DFT results

At the PET-OMat-S (machine-learned potential) level, Fe2Co2BC in Pm (-1.5% uniaxial strain along [100]) shows a mean atomic volume of 9.5 Å³ per atom.
According to DFT (PBEsol), Ga6N5P in Cm (under uniaxial strain of +3% in the [010] direction) has a mean atomic volume of 12.8 Å³ per atom.